Calculated properties

At the GGA-PBEsol level, the (010) surface of SrZnSn2 (P21/m) (13.5 Å film) shows a work function of 3.8 eV.

At the r²SCAN level, a Pb_Sb center in ZrRuSb (F-43m) (x_Pb = 25%) shows a density of states within about 0.4 eV of the Fermi level of 1.103 states/eV per atom.